Formula, Symmetry, Method, Nearest neighbours (Li–O) [Å], Nearest neighbours (Dy–O) [Å]
monoclinic LiDyO2, No. 14, r2SCAN meta-GGA, 1.88, 2.20